DFT results

fluorinated (-111) surface of monoclinic ZrO<sub>2</sub> with 18.0 F atoms per nm², reaction Zr* + CO(g) → Zr(CO)* at a top Zr atom (originally bonded to 6 F; already out on the surface, 6.4 Å from its lattice site), 1.33 nm² cell of a rebuilt version of the surface by HSE06-D3(BJ)//r²SCAN+rVV10 (remark: not checked against measurements; a state may be metastable; the surface has many rebuilt forms, and lower ones may exist; the surface is metastable, as it has a lower form) → energy of reaction for ligand uptake -0.51 eV
C at a symmetric tilt GB (Σ11, GB plane (332), rotation axis [1-10]) in W (bcc), at interstitial sites, 1.06 atoms nm⁻² of solute by r²SCAN + Landauer transport (remark: this method missed its lab check on pure metals' clean boundaries; the functionals differ widely on the added resistance; may not be converged) → solute-induced increase in specific grain boundary resistance -0.070 fΩ m², RA product 1.67 fΩ m², R̄ 58.4 %, Landauer conductance divided by cross-sectional area 0.3490 ×10¹⁵ S/m²
amorphous In-Ga-Zn-O (In:Ga:Zn = 5:1:6), Zn atom (bonded to 5 O; 3.40 Å from the defect) at interstitial H (charge -1; as H on metal; nearest metals Zn at 1.6 Å, Zn at 1.7 Å, In at 3.1 Å, In at 3.4 Å and Zn at 3.4 Å) by LAK on r²SCAN geometries (remark: such values missed their lab check; a learned potential made the glass; usually not the lowest form at this charge; includes a lasting rearrangement of the glass) → nuclear quadrupole coupling constant C_Q of ⁶⁷Zn -9.5 MHz
a parallel bilayer of MgCl2 on SnS2 in AbC BcA stacking, sites lettered from the bottom, anions in capitals, strained to a common lattice by r²SCAN+rVV10 (remark: not checked against measurements) → stacking energy relative to AbC AbC -0.14 meV per unit cell, van der Waals gap (distance between facing atomic planes) 3.153 Å, potential step ΔV (upper minus lower vacuum) 78.1 mV, interlayer shear mode of rigid layers 18.4 1/cm, layer-breathing mode (LBM) frequency for rigid layers 37.4 1/cm, interlayer charge transfer (electrons moved from the lower to the upper layer) -2.19 ×10¹² cm⁻²
bare monoclinic-phase ZrO<sub>2</sub> (-111) substrate, N atom (in C4H10N; bonded to 2 C, and to Zr of the surface) of reacted Ta(NtBu)(NEt2)3 (split into C12H29N3Ta (on O and Zr) and C4H10N (on Zr)), coverage = 0.56/nm2 by PBEsol ΔSCF on r²SCAN+rVV10 geometries (remark: not checked against measurements; other products may be lower) → N 1s CLS vs. N bonded to 2 C and Ta in the free Ta(NtBu)(NEt2)3 molecule -0.68 eV
alpha-gallium nitride, iron–vacancy complex (Fe<sub>Ga</sub>–V<sub>Ga</sub>), charge-state-specific ground-state geometry by r²SCAN (remark: the spin is unsure; not checked against measurements) → relaxation volume in charge state 0 2.1 Å3, biaxial strain coefficient of the formation energy, (001) plane, tensile strain positive, charge state q = 0 -53 meV/%, strain sensitivity of the defect formation energy under [100] uniaxial tensile stress, signed minimum over orientations (q = 0) -21 meV/%, strain derivative of the defect formation energy for uniaxial stress along [100] (tensile strain positive), charge state 0, maximum over defect orientations -11 meV/%
V_N–F complex near the Si<sub>3</sub>N<sub>4</sub>/polar Al<sub>0.25</sub>Ga<sub>0.75</sub>N interface, Al<sub>0.25</sub>Ga<sub>0.75</sub>N(0001) metal face/a-Si<sub>3</sub>N<sub>4</sub> interface 1, 1.2 Å into the Si<sub>3</sub>N<sub>4</sub> by HISS (remark: one site in one model; not checked against measurements) → E<sub>b</sub>(F) at constant q = +2 (vs. free F atom, E<sub>b</sub> > 0 means bound) 6.82 eV, E<sub>b</sub>(F) at constant q = +1 (vs. free F atom, E<sub>b</sub> > 0 means bound) 4.77 eV, E<sub>b</sub>(F) at constant q = 0 (vs. free F atom, E<sub>b</sub> > 0 means bound) 5.45 eV, binding energy with respect to free atomic fluorine (positive if favorable) for a Fermi level at the Al<sub>0.25</sub>Ga<sub>0.75</sub>N valence band edge 5.02 eV, E<sub>bind</sub>(F) (isolated-atom reference, exothermic positive, E<sub>F</sub> at midgap of Al<sub>0.25</sub>Ga<sub>0.75</sub>N) 5.62 eV, binding energy relative to an isolated F atom with the Fermi level at the conduction band minimum of Al<sub>0.25</sub>Ga<sub>0.75</sub>N (positive = bound) 4.48 eV
free-standing HfO<sub>2</sub> slab (parent phase: antipolar orthorhombic Pbca, orientation: (001), cation layers: 6), Miller indices based on a 10.0 × 5.2 × 5.0 Å unit cell, unpassivated, 2 Y_Hf + 1 V_O per 52 Å² cell, Y in the first subsurface cation layer by LDA on r²SCAN+rVV10 geometries (remark: the same calculation in r2SCAN+rVV10 missed its lab check; includes a lasting rearrangement of the host; includes a move of the O vacancy to the surface; includes a rearrangement of a face with the dopants in the middle) → E<sub>seg</sub> (vs. film center, negative = favorable) -0.288 eV per Y
amorphous indium gallium oxide with an atomic In:Ga ratio of 1:5, O atom (bonded to 3 Ga; 3.79 Å from the defect) at interstitial H (charge +1; as a hydroxyl; nearest metals Ga at 2.4 Å, Ga at 2.5 Å, Ga at 2.6 Å, Ga at 2.8 Å and Ga at 3.1 Å) by r²SCAN (remark: such values missed their lab check; a learned potential made the glass; includes a lasting rearrangement of the glass) → oxygen-17 quadrupolar coupling C_Q 6.71 MHz, EFG asymmetry parameter η 0.07
the aqueous cleavage of the In-O bond of In(OH)F(H2O)-OIn(OH)2(H2O) (a cluster model of In2O3) by F⁻, 3 further explicit waters, etchant at 1 mol/L, a path on which the metal first binds the new group by r²SCAN-D4/SMD//B3LYP-D4 (remark: this method missed its lab check; includes the metal's uptake of water; the metal may hold too few waters; forms with a further bridge, which can be much lower, were left out) → G<sub>rel</sub> of the reactant complex (RC) at 25 °C, with the infinitely separated reactants set to zero -65.0 kJ mol⁻¹, ΔG<sub>PC</sub> relative to isolated reactants (T = 25 °C) -39.8 kJ mol⁻¹
silver (Ag) [Fm-3m, cubic], Pd solute atom at an Ag lattice site, coherent TB on (111), by r²SCAN (VASP) → Bader charge on Pd at the site closest to the fault plane -0.2 e, minimum Pd–Ag separation for the site nearest the fault plane 2.885 Å, off-center displacement of Pd at the site closest to the fault plane 0.00 Å, Q<sub>Bader</sub>(Pd), far from the fault -0.2 e, distance from Pd to its nearest Ag neighbor in the bulk-like region far from the fault 2.883 Å, off-center displacement of Pd far from the fault 0.00 Å
fluorinated monoclinic HfO2(-111), with 18.3 F per nm², Si atom (bonded to 3 H and N) of intact adsorbed SiH3(NiPr2), coverage 0.76 per nm² by r²SCAN on r²SCAN+rVV10 geometries (remark: the surface is metastable, as it has a lower form; a bond of the surface opens) → Bader charge on Si in the ground state 2.74 e, final-state Bader charge of Si, including the core-hole charge 2.08 e, adsorbate's uptake of Bader electrons in response to core ionisation (overstates the charge transfer) 0.12
(0001) face of beta-Si<sub>3</sub>N<sub>4</sub> carrying 6.0 NH<sub>2</sub> sites and 6.0 NH sites per nm², band of the N-H stretch of weakly hydrogen-bonded NH bonded to two Si (one mode per cell) at the reacting site before the step N-H* + Ru(EtCp)(dmpd) → N-Ru(EtCp)* + Hdmpd (dmpd = 2,4-dimethylpentadienyl), simulation cell of 1.5 nm² by GGA-PBEsol (remark: not checked against measurements) → absolute IR intensity A per cell (E-field perpendicular to the surface) 19 km/mol
oxygen vacancy near the a-ZrO<sub>2</sub>/a-Al<sub>2</sub>O<sub>3</sub> interface, 4.1 Å from interface 1 in a-Al<sub>2</sub>O<sub>3</sub>, coordinated by 3 Al by r²SCAN (remark: one site in one model; shallow levels aren't counted; a nearby site is lower; a lower state of another sort isn't counted; includes a wider rearrangement of the stack; a lower structure may be missing) → q(E<sub>F</sub> = E<sub>VBM</sub>), a-ZrO<sub>2</sub> 2 e, q at E<sub>F</sub> = E<sub>CBM</sub> of amorphous ZrO<sub>2</sub> 0.00 e
a-InGaZnO<sub>4</sub> model prepared by cooling at 270 K/ps, O atom (bonded to 2 Ga and 1 Zn; 2.63 Å from the defect) at an O vacancy with one H 4.6 Å away (charge +1; as H on metal; the missing O was bonded to 1 In and 3 Zn; the metals nearest to the vacant site are Zn at 1.9 Å, Zn at 2.3 Å, In at 2.6 Å, Zn at 2.9 Å and Ga at 3.2 Å) by r²SCAN (remark: not checked against measurements; a learned potential made the glass; includes a lasting rearrangement of the glass; without the cell's charged background, about 0.2 eV higher per unit of positive charge; with the core hole its sign may differ) → initial-state contribution to the O 1s binding energy shift from the average over O atoms in the defect-free film -0.13 eV, O 1s binding energy shift in the initial-state approximation, relative to the same atom without the defect -0.16 eV
ditungsten carbide (W<sub>2</sub>C) [P-31m, trigonal], nitrogen at an interstitial site, another low-energy site, N coordinated by 6 W and 1 C, host C displaced off its lattice sites, 2.02 Å from the nearest ideal W site by r²SCAN (remark: rough, from a coarse k-mesh) → defect relaxation volume 4.0 Å3
hexagonal MoSi<sub>2</sub>(10-11) surface reaction SiH<sub>4</sub>(ad) + I(ad) → SiH<sub>3</sub>(ad) + HI(ad) (Si termination) by optB88-vdW//rev-vdW-DF2 (remark: the same calculation in rev-vdW-DF2 missed its lab check; the surface itself rearranges; only an estimate, as no saddle converged) → E<sub>a</sub> relative to separately adsorbed reactants 1.56 eV
Mg2 cluster on Cu(100), energetically preferred flat adsorption geometry by r²SCAN+rVV10 → minimum intra-cluster Mg-Mg bond length 3.42 Å, nearest-neighbour distance to surface Cu 2.55 Å, cluster net charge from Bader analysis 2.19 e, cluster net spin magnetic moment from Hirshfeld analysis 0.0 μB, cluster–substrate binding energy excluding the relaxation of the detached cluster (positive = bound) 4.08 eV
amorphous indium zinc oxide with an atomic In:Zn ratio of 1:5, O atom (bonded to 1 In and 3 Zn; 3.02 Å from the defect) at an O vacancy holding one H (charge +1; as H on metal; the missing O was bonded to 2 In and 2 Zn; nearest metals Zn at 2.0 Å, Zn at 2.0 Å, In at 2.2 Å, In at 2.9 Å and Zn at 3.2 Å) by r²SCAN (remark: such values missed their lab check; a learned potential made the glass) → oxygen-17 quadrupolar coupling C_Q 2.46 MHz, EFG asymmetry parameter η 0.71
the reaction Hf(N(CH3)2)3(Cp)* → Hf(cyclo[CCHCHCHCH])(N(CH3)2)3* + H* on Si-terminated HfSi(210) (axes b < c < a) by harmonic transition-state theory on r²SCAN+rVV10//rev-vdW-DF2 (remark: the same calculation in rev-vdW-DF2 missed its lab check on barriers) → log10 k<sub>f</sub>(200 °C) in s⁻¹ 6.1, log10 k<sub>f</sub>(300 °C) in s⁻¹ 7.3, log10 k<sub>f</sub>(400 °C) in s⁻¹ 8.1, log10 γ at 300 °C, γ = reaction probability per gas-surface collision 0.0
amorphous gallium zinc oxide with an atomic Ga:Zn ratio of 5:1, O atom (bonded to 2 Ga and 1 Zn at 1.82 to 1.92 Å), defect-free quenched configuration #5 by r²SCAN with semicore states (remark: such values missed their lab check; a learned potential made the glass) → oxygen-17 quadrupolar coupling C_Q 5.73 MHz
bare Si(100), with buckled dimers (p(2×2)), one impact of a neutral 25 eV H atom, incident along the normal, aimed at a point 0.1 Å from the highest Si atom, on a line that passes 0.10 Å from Si at the top and 1.82 Å from Si 1.4 Å below the top, slab at 0 K by RPBE molecular dynamics (remark: not checked against measurements; the pseudopotentials make the closest collision's repulsion too low; one trajectory, not a mean) → number of target bonds broken and not re-formed 0.00
copper(I) iodide (CuI) [F-43m, cubic], tensile axis ∥ [110], all other σ<sub>ij</sub> = 0 by r²SCAN → [001] lateral strain at a longitudinal tensile strain of 1% -0.7 %, [001] lateral strain at a longitudinal tensile strain of 2.5% -1.7 %, [001] lateral strain at a longitudinal tensile strain of 5% -3.6 %, [001] lateral strain at a longitudinal tensile strain of 7.5% -5.5 %, [001] lateral strain at a longitudinal tensile strain of 10% -7.4 %, [001] lateral strain at a longitudinal tensile strain of 12.5% -9.5 %
As on Ga's site near the interface of Al2O3 on In0.5Ga0.5As(110), 5.0 Å into the In0.5Ga0.5As from interface 2, the lower (110) face of In0.5Ga0.5As against Al2O3, at a site bonded to 4 As by HISS (remark: one site in one model; the same calculation in HSE06 missed its lab check) → effective U for charge state +1 0.34 eV